Compound & Case & Method & Remark & Ionization potential [eV] \\
\hline
Pt$_3$GeSe$_4$ & atomically thin sheet & HSE06@PBE & doubtful: the step to a band edge, which was taken from another method's bands, may not hold here & 6.11 \\
ordered In$_{0.5}$Ga$_{0.5}$S & atomically thin sheet & r²SCAN & doubtful & 6.77 \\
InS & atomically thin sheet, ε$_{yy}$ = +1.5%, other strain components zero, y in-plane and ⊥ shortest lattice vector & GGA-PBEsol & - & 6.35 \\
InBiSTe$_2$ & atomically thin sheet & PBEsol+D3(BJ) & doubtful & 5.38 \\
SnPbCl$_4$ & atomically thin sheet, uniaxial strain of +2% parallel to the shortest primitive vector & GGA-PBE & - & 6.81 \\
BiSbI$_6$ & atomically thin sheet, ε$_{biax}$ = +1.6% in plane & WC & - & 6.24 \\
ordered TiSe$_{1.5}$S$_{1.5}$ & atomically thin sheet & r2SCANh & doubtful: the step to a band edge, which was taken from another method's bands, may not hold here & 5.71 \\
PtZrTiS6 & sheet, +1.5% biaxial strain in its plane & r²SCAN & - & 6.60 \\
SnZrO$_4$ & atomically thin sheet & GGA-PBE & - & 7.95 \\
LiO4Br & sheet & PBE0@PBE & - & 10.06 \\
Sb$_2$SeS$_2$ & atomically thin sheet & GGA-PBEsol & - & 5.54 \\
Cd$_2$PCl & atomically thin sheet, in-plane uniaxial ε = +0.8%, ⊥ shortest lattice translation & PBE+D3 & doubtful & 4.48 \\
MoSe$_2$ & atomically thin sheet & HSE & - & 5.75 \\
SnZrN$_2$Cl$_2$ & atomically thin sheet, ε$_{biax}$ = -1% in plane & GGA-PBEsol & - & 6.96 \\
GaBiSnSe$_4$ & atomically thin sheet, in the SnBiSbSe$_4$ lattice & HSE03 & doubtful & 5.73 \\
YCl$_3$ & atomically thin sheet & GGA-PBE & - & 8.38 \\